Simulation summary

## orthorhombic Mg₂CuPt₃Zn₆ (Imm2)
SevenNet-l3i5 (machine-learned potential) results
transverse elastic wave velocity in the polycrystal: 1.806 km/s
Debye temperature from elastic constants: 238.8 K

## monoclinic InGaAlPTe₃ (Cm)
PET-OMat-S (machine-learned potential) results
transverse elastic wave velocity in the polycrystal: 1.997 km/s
Debye temperature from elastic constants: 211.6 K

## BaIn2S2Se2 (Cccm)
DFT (PBEsol) results
transverse elastic wave velocity in the polycrystal: 1.858 km/s
Debye temperature from elastic constants: 200.3 K

## cubic SnPb₃Te₄ (Pm-3m)
SG4 results
transverse elastic wave velocity in the polycrystal: 1.873 km/s
Debye temperature from elastic constants: 194.1 K